| crystal | case | method | remark | result |
|---|---|---|---|---|
| otherwise H-covered Si(001)-2×1 | reaction BH2* + H* → BH* + H2(g) (elimination from an adsorbed fragment; the group's H leaves with the other site's H) at the two atoms of one dimer (Ge-BH2 and Ge-H), 2.36 nm² cell | transition-state theory on ωB97M-V//r2SCAN+rVV10 with a CCSD(T) cluster correction | not checked against measurements; other bonds change too; the surface rearranged as it relaxed | log10 kIS→TS (k in s⁻¹, IS = start of the path) at 400 °C 3.5; log10 kIS→TS (k in s⁻¹, IS = start of the path) at 600 °C 6.2; log10 kIS→TS (k in s⁻¹, IS = start of the path) at 800 °C 7.8; log10 kIS→TS (k in s⁻¹, IS = start of the path) at 1000 °C 8.9 |
| H-covered Si(001)-2×1, strained by −1.5% in its plane | reaction Ge2H6(g) + H* → GeH3* + GeH4(g) (exchange with a surface group; the molecule's Ge atom gives one of its own H atoms to the leaving group, and takes the surface's) at a surface Si atom, 2.29 nm² cell | transition-state theory on r2SCAN+rVV10 | not checked against measurements | log₁₀ of the first-order rate constant for reaction from the adsorbed state, in s⁻¹, at 800 °C 5.4 |
| amorphous SiO₂ (4.1 OH/nm²) | etch step (*O)2SiF(OH) + HF(g) + NH3(g) → (*O)SiF2(OH) + *OH + NH3(g) (HF breaking the Si-O back bond, with NH3 as the proton's relay), starting geometry around one Si atom: Si-F bond of 1.59 Å, Si-O bonds of 1.59, 1.61 and 1.63 Å, in a cell of 1.45 nm² | transition-state theory on RPBE//r2SCAN+rVV10 | r2SCAN+rVV10 missed its lab check on barriers; one patch of a glass that a learned potential made; one site of one small amorphous model; the products lie above the transition state; the reference surface relaxed to a lower form; the surface is metastable, as it has a lower form | log10 of the first-order rate constant in s⁻¹ for reaction of the adsorbed reactant at 25 °C 1.4; log10 of the first-order rate constant in s⁻¹ for reaction of the adsorbed reactant at 250 °C 6.1; log10 of the first-order rate constant in s⁻¹ for reaction of the adsorbed reactant at 600 °C 8.6 |